Ge$_3$Si$_3$N$_8$ (space group Imm2), +0.75% shear strain between [001] and [010] by PBE+D3 -> computed band gap 2.0 eV
HfSi$_2$N$_4$ (space group Imma) by PBEsol (remark: doubtful) -> hole mass (harmonic mean over directions) 0.672 m_e